First-principles data

According to AM05, Ga5AlP6 [P31m] (remark: doubtful: it includes the strain energy of another functional's geometry) has a ΔHf of -0.41 eV/atom.